[PET-OMAD-S (machine-learned potential)] rhombohedral Sc4Ir2Tl (space group R-3m, rhombohedral): enthalpy of formation = -0.7 eV per atom
[GGA-PBEsol] MgLa2MnO6 (space group R-3): enthalpy of formation = -3.0 eV per atom